{"compound": "amorphous SiO2 with 4.1 OH per nm²", "system": "reaction Mo(CO)6 → Mo(CO)5* + CO at a full inhibitor layer of 2,2,6,6-tetramethyl-3,5-heptanedione (enol) (bound by Hthd + OH* → C11H19O2* + H2O; 1.4 per nm²), 1.45 nm² cell, gas at 10 Pa", "method": "transition-state theory on rev-vdW-DF2//r2SCAN+rVV10", "remark": "not checked against measurements; an unconfirmed saddle; one patch of a glass that a learned potential made; the reference layer relaxed to a lower form; the slab has a lower form; with estimated vibrations", "Arrhenius activation energy for reaction from the adsorbed state (250 °C) [eV]": 1.91, "log10 of the first-order rate constant for reaction of the adsorbed species, in s⁻¹, at 250 °C": -6.3, "log10 of the backward rate constant (s⁻¹) at 250 °C": 6.8, "log10 of the fraction of impinging molecules that react at 250 °C": -19.5}
{"compound": "the reaction SiFI* → SiI* + F* on Ni/Si-terminated NiSi(111)", "method": "harmonic transition-state theory on rev-vdW-DF2", "remark": "this method missed its lab check on barriers; the surface itself rearranges; an adsorbate has partly split", "log10 k_f(200 °C) in s⁻¹": 3.0, "log10 k_f(300 °C) in s⁻¹": 4.7, "log10 k_f(400 °C) in s⁻¹": 5.9}
{"compound": "gaseous WO2(NMe2)2⁺", "system": "doublet, cation of: bis(dimethylamido)dioxotungsten", "method": "ωB97X-D3(BJ)", "center–ligand internuclear distance R(W–O) [angstrom]": 1.700, "length of the shortest bond between central W and ligand N [angstrom]": 1.918, "center-to-ligand d_max(W–N) [angstrom]": 2.074, "N-W-N bond angle [deg]": 105, "smallest angle subtended at tungsten by its nitrogen and oxygen neighbours [deg]": 107, "largest nitrogen–tungsten–oxygen bond angle [deg]": 112}
{"compound": "α-aluminium trifluoride", "system": "F-site O, chemical potentials referenced to the elemental phases", "method": "r2SCAN with HSE06 band edges", "remark": "not checked against measurements", "defect formation enthalpy with the Fermi energy at midgap [eV]": 3.76, "equilibrium charge state for a mid-gap Fermi level [e]": -1}
{"compound": "the reaction Ti(N(CH3)2)3(Cp)* → Ti(CH3NCH2)(N(CH3)2)2(Cp)* + H* on Al-terminated γ-TiAl(110)", "method": "harmonic transition-state theory on rev-vdW-DF2", "remark": "this method missed its lab check on barriers", "log10 k_f(200 °C) in s⁻¹": 2.9, "log10 k_f(300 °C) in s⁻¹": 4.6, "log10 k_f(400 °C) in s⁻¹": 5.7, "base-10 logarithm of the per-site reverse rate constant in s⁻¹ at 300 °C and unit coverages": 3.2, "log10 γ at 300 °C, γ = reaction probability per gas-surface collision": -7.2}
{"compound": "H/Si0.5Ge0.5(100)-(2×1) with two H per dimer, one on each atom", "system": "C atom (in C5H11O2; bonded to 3 H and C; one of 3 alike) of reacted tBuCOOH (turned into C5H11O2 (with H from the slab, on Si)), adsorbate coverage of 0.82 per nm²", "method": "r2SCAN ΔSCF on r2SCAN+rVV10 geometries", "remark": "not checked against measurements; one random arrangement of the alloy; other products may be lower", "core-level C 1s binding-energy shift (relative to C bonded to 3 H and C in gaseous tBuCOOH) [eV]": -0.96, "initial-state part of the C 1s shift (relative to C bonded to 3 H and C in gaseous tBuCOOH) [eV]": 0.09, "final-state (screening) part of the C 1s shift (relative to C bonded to 3 H and C in gaseous tBuCOOH) [eV]": -1.05}
{"compound": "cassiterite (tin(IV) oxide)", "system": "Sn-site Y, -1 charge state, 1 × 10²⁰ defects per cm³, excluding scattering by free carriers, isotropic average", "method": "HSE06 (partly with r2SCAN force constants) + T-matrix and Boltzmann transport", "remark": "the same calculation in r2SCAN missed its lab check on dopants that give free carriers; the defect's scattering is probably a little low", "300 K lattice thermal conductivity with phonon MFPs boundary-limited to 20 nm [W/m·K]": 11.2, "300 K lattice thermal conductivity with phonon MFPs boundary-limited to 100 nm [W/m·K]": 20.7, "300 K lattice thermal conductivity with phonon MFPs boundary-limited to 1000 nm [W/m·K]": 32.5}
{"compound": "N_S in free-standing monolayer Janus 2H-WSSe", "method": "HSE06", "remark": "not checked against measurements", "formation energy in the neutral charge state with gas-phase N2 and α-S as references [eV]": 2.14}
{"compound": "an O vacancy near the interface of amorphous Al2O3 on bixbyite In2O3(001)", "system": "1.9 Å into the amorphous Al2O3 from interface 1, at a site bonded to 3 Al", "method": "HISS", "remark": "one site in one model; one charge is only metastable; includes a wider rearrangement of the stack; not converged with the cell's size; a lower structure may be missing; the same calculation in HSE06 missed its lab check", "+2/0 ionization level above the VBM of bixbyite In2O3 [eV]": 5.11}
{"compound": "Ni at the coincidence interface of Mo(001) with TiN(001)", "system": "most stable site, one solute atom per 0.79 nm², matched at 8:9 surface cells, rotated by 45°, TiN strained by -0.7% and -0.7%", "method": "r²SCAN", "remark": "an idealized interface, with no sites tried inside the TiN", "distance from the Ni solute to the nearest Ti atom [angstrom]": 2.37, "distance from the Ni solute to the nearest Mo atom [angstrom]": 2.60, "net atomic charge of the Ni solute (Bader) [e]": -0.88, "Hirshfeld magnetic moment of the nickel solute [μ_B]": 0.00, "V_Vor(Ni solute) [Å3]": 14.4}
{"compound": "Re(0001) with 8.6×10¹⁴ O/cm² on its terrace", "system": "etch step *ReO2 + *O → ReO3(g) (the Re is an adatom, and takes O from the terrace), 1.05 nm^2 surface supercell", "method": "rev-vdW-DF2//r2SCAN+rVV10", "remark": "not checked against measurements; a higher saddle may lie on the way", "activation energy [eV]": 1.14, "activation energy of the reverse reaction, measured from the adsorbed products [eV]": 0.47}
{"compound": "free-standing ZrO2 slab (parent phase: polar orthorhombic Pca21, orientation: (001), cation layers: 6)", "system": "polar c axis, 1 NH3 adsorbed on each surface per 27 Å² cell, surfaces labeled by the as-cut polarization", "method": "r2SCAN+rVV10", "remark": "not checked against measurements; the film left that phase as it relaxed, and what it became depends on the search; sensitive to the arrangement of H", "ΔE_vac (P+ surface minus P− surface) [eV]": 0.00}
{"compound": "dissociation of adsorbed CHOH into adsorbed CH and OH on Si-terminated C49 TiSi2(021) (lattice parameters a < c < b)", "method": "r2SCAN+rVV10//rev-vdW-DF2", "remark": "the same calculation in rev-vdW-DF2 missed its lab check", "forward barrier E_a,fwd, referenced to the adsorbed reactant [eV]": 0.66}
{"compound": "polar orthorhombic (Pca21) Hf0.5Zr0.5O2 with Ce on 6.25% of the cation sites", "system": "(001) film at +2% biaxial strain, one quasi-random Hf15Zr15Ce2O64 cell, lowest unconstrained path found for polarization reversal in 32 formula units", "method": "r2SCAN+rVV10", "remark": "not checked against measurements; the path passes a structure below both polar states; its saddle is one of uniform reversal", "energy barrier to polarisation reversal, ΔE_b [meV per formula unit]": 16.6}
{"compound": "copper (Cu)", "space_group": "Fm-3m", "system": "tensile loading in the [221] direction, uniaxial stress state", "method": "r²SCAN", "true stress at 1% elongation [GPa]": 1.80, "true stress at 2.5% elongation [GPa]": 4.08, "true stress at 5% elongation [GPa]": 6.46, "true stress at 6.2% elongation [GPa]": 6.83, "true stress at 7.5% elongation [GPa]": 6.63, "true stress at 10% elongation [GPa]": 3.91}
{"compound": "Mg substituting for one Ta atom at a depth of 4.6 Å in Ta(110)", "method": "rev-vdW-DF2", "perpendicular height of magnesium measured from the outermost atoms of the clean surface [angstrom]": -4.56, "Mg off-centering distance [angstrom]": 0.02, "shortest d(Mg–Ta) [angstrom]": 2.92, "Bader charge of the magnesium atom [e]": 1.44, "largest atomic displacement in the host lattice [angstrom]": 0.09}
{"compound": "monoclinic (P21/c) ZrO2 with La on 6.25% of the cation sites, compensating vacancies on 1.56% of the O sites and uncompensated vacancies on 1.56% of the O sites", "system": "stress-free, one quasi-random Zr30La2O62 cell", "method": "r2SCAN+rVV10", "remark": "not checked against measurements; the gap is narrow, which makes responses unsure", "⟨ε^S⟩, static relative permittivity": 21.2, "mean electronic dielectric constant": 5.35, "smallest principal component of the clamped static dielectric tensor": 17.5, "middle eigenvalue of the static dielectric tensor at fixed strain": 21.9, "largest principal static dielectric constant at fixed strain": 24.1}
{"compound": "Σ9 (221)[1-10] symmetric tilt grain boundary in rock-salt TiN", "method": "r²SCAN", "site-to-nucleus distance of the largest interstitial site [angstrom]": 1.98}
{"compound": "the gas-phase dissociation CF3CF2CHF2⁺ → CHF2CFCF3 + F⁺", "system": "parent molecule: 1,1,1,2,2,3,3-heptafluoropropane", "method": "ωB97M-V//ωB97X-D3(BJ)", "remark": "not checked against measurements", "energy of dissociation at 0 K [eV]": 10.69}
{"compound": "InGaZnO4 in the amorphous phase", "system": "O atom (neighbours Zn at 1.95 Å (which has 6 O), Ga at 1.95 Å (6 O), Zn at 2.00 Å (5 O), In at 2.17 Å (7 O)), pristine, quenched model 7", "method": "HSE06 ΔSCF on r2SCAN geometries", "remark": "not checked against measurements; a learned potential made the glass", "O 1s chemical shift in binding energy, referenced to the average of all O sites in the defect-free film [eV]": -0.84}
{"compound": "SiI3CH2CHCH2* → CH2CHCH2* + SiI3* over the Si-terminated (011) facet of RhSi (MnP-type structure, b < a < c)", "method": "r2SCAN+rVV10//rev-vdW-DF2", "remark": "the same calculation in rev-vdW-DF2 missed its lab check; a reactant or product has no intact minimum", "forward barrier E_a,fwd, referenced to the adsorbed reactant [eV]": 1.09, "energy of the activated complex relative to the reactant in the gas phase [eV]": -0.56}
{"compound": "bare Mo(110)", "system": "adsorbed product of the step NMe2* → NMe* + CH3* (earlier: NMe2 is adsorbed alone), coverage 0.89 per nm²", "method": "r2SCAN on r2SCAN+rVV10 geometries", "remark": "the product may have lower forms", "surface work function in the presence of the adsorbate [eV]": 4.08}
{"compound": "monoclinic (P21/c) HfO2 with Sn on 6.25% of the cation sites and uncompensated vacancies on 3.12% of the O sites", "system": "stress-free, one quasi-random Hf30Sn2O62 cell", "method": "PBEsol", "remark": "not checked against measurements", "relative energy with respect to the ferroelectric Pca2_1 phase [meV per formula unit]": -40.0}
{"compound": "gas-phase reaction NH2I → NHI + H", "method": "a collision-limit estimate on ωB97M-V//PBE0-D3(BJ)", "remark": "not checked against measurements", "common logarithm of an upper bound on the high-pressure-limit rate constant in s⁻¹ at 200 °C": -27.5, "common logarithm of an upper bound on the high-pressure-limit rate constant in s⁻¹ at 300 °C": -19.8, "common logarithm of an upper bound on the high-pressure-limit rate constant in s⁻¹ at 400 °C": -14.3}